| Crystal | System | Theory | Remark | Result |
|---|---|---|---|---|
| regular Si-Si bond with 2 added F atoms near the SiO2/Si0.75Ge0.25(001) interface, Si0.75Ge0.25 strained to Si | 1.6 Å into the Si0.75Ge0.25 from interface 1 | HISS | one site in one model; its depth differs with its charge; not checked against measurements | passivation reaction energy (negative if exothermic) exchanging atoms with F2 molecules (Fermi level at mid-gap of Si0.75Ge0.25) -8.18 eV; passivation reaction energy (negative if exothermic) from 2 HF, releasing H2 (Fermi level at mid-gap of Si0.75Ge0.25) -2.09 eV |
| near-interface Si dangling bond (three O neighbours) with an extra F, SiO2 on Si(110) model 2 | 3.5 Å into the amorphous SiO2 from interface 1 | HSE | one site in one model; the site was built around H, so may be tight; a lower structure may be missing; not checked against measurements | passivation reaction energy (negative if exothermic) exchanging atoms with F2 molecules (Fermi level at mid-gap of Si) -5.69 eV; passivation reaction energy (negative if exothermic) from HF, releasing 1/2 H2 (Fermi level at mid-gap of Si) -2.78 eV |